Calculated properties

1. tetragonal NbP(001) covered by 1T-PtTe2(0001): r²SCAN+rVV10 (remark: the work of separation and contact potential missed their lab checks) work of separation 0.88 J/m², contact potential -0.13 eV
2. Pm-3m LaCd(111) on Cmc21 Si2N2O(100): r²SCAN+rVV10 (remark: this method failed a lab check: work of separation) work of separation 2.83 J/m²
3. SiO2(100) [I-42d] covered by fcc Rh(111): r²SCAN+rVV10 (remark: this method failed a lab check: work of separation) work of separation 1.02 J/m²
4. cubic GaN(111)A covered by 6H SiC(0001)B: r²SCAN+rVV10 work of separation 6.36 J/m², shortest distance across 1.81 Å, interface dipole 1.66 eV
5. Pnma Ca2Sn(100) on I-42d SiO2(001): r²SCAN+rVV10 work of separation 1.33 J/m², interface dipole -0.46 eV
6. P63/mmc AuSn(0001) on F-43m InAs(111)A: r²SCAN+rVV10 (remark: this method failed a lab check: work of separation) work of separation 1.09 J/m²
7. tetragonal AlGaAs2(001) [zincblende (100)] covered by chalcopyrite MgGeP2(001): r²SCAN+rVV10 work of separation 2.41 J/m²
8. rhombohedral CuRhO2(10-14) covered by cubic ZrRu(110): r²SCAN+rVV10 (remark: this method failed a lab check: work of separation) work of separation 3.55 J/m²